DFT results

Task: estimate the scalar-relativistic r2SCAN result for the K + Ba system (two neutral atoms in free space) (most stable electronic state found, plus sign indicates excess positive charge on the Ba side).
Answer: dipole moment (1.2 Å apart) 1.70 D, dipole moment (1.3 Å apart) -0.84 D, dipole moment (1.4 Å apart) 0.07 D, dipole moment (1.5 Å apart) -0.39 D, dipole moment (1.6 Å apart) 0.28 D and dipole moment (1.8 Å apart) 0.70 D